Computed values

* zirconium (Zr) (#194), Y diffusion via vacancies, Zr-site substitutional–vacancy pair, vacancy also on the Zr site: r²SCAN μ(Y) in the lowest-energy state 0 μ_B, relaxation volume in the lowest-energy state -3.6 Å^3, shortest Y–Zr interatomic distance in the most stable configuration 3.17 Å
* nickel monoaluminide (NiAl) (#221), Y diffusion via vacancies, initial configuration Y on Ni site plus V(Ni), ground-state pair has Y shifted to the Al site: r²SCAN Y magnetic moment at the saddle point 0 μ_B, defect relaxation volume in the saddle-point configuration 23.5 Å^3, closest Y-Ni contact in the saddle-point configuration 2.39 Å, closest Y-Al contact in the saddle-point configuration 2.81 Å